Computed values

YSc2InN4 (Imma), (110) surface, 6.9 Å film by DFT (r2SCAN) -> theoretical band gap 1.59 eV
rubidium rhenium iodide (Rb<sub>2</sub>ReI<sub>6</sub>) (Fm-3m) by hybrid DFT (HSE06) (remark: not the ground state) -> theoretical band gap 2.05 eV
Pb<sub>4</sub>Ti<sub>2</sub>ZrSnO<sub>12</sub> (Fmm2) by HISS+SOC -> theoretical band gap 3.79 eV
CoNiAl<sub>5</sub> intermetallic (Cm) by DFT (r2SCAN) -> theoretical band gap 0.00 eV
lithium thallium chloride (LiTlCl<sub>4</sub>) (C2/m), 2D slab, 1 layer thick by HISS -> theoretical band gap 4.16 eV
B<sub>2</sub>CS (I-42d), (110) facet, film thickness 5.8 Å by DFT (r2SCAN) -> theoretical band gap 1.30 eV
Zr4TiN5 (I4/m), (110) surface, 15.1 Å film by HSE03 -> theoretical band gap 0.00 eV
Zr<sub>2</sub>CuAu<sub>3</sub> intermetallic (P4mm) by DFT (r2SCAN) -> theoretical band gap 0.00 eV